{"formula": "rock-salt Al₀.₇₅Sc₀.₂₅N co-doped with 8.33 at.% Ca and 8.33 at.% Hf (cation basis)", "case": "stress-free, one quasi-random Al28Sc12Hf4Ca4N48 cell", "xc": "r²SCAN+rVV10", "effective CN of Hf": 5.9, "mean bond length around Hf [Å]": 2.171, "effective CN of N": 5.5, "mean bond length around N [Å]": 2.116}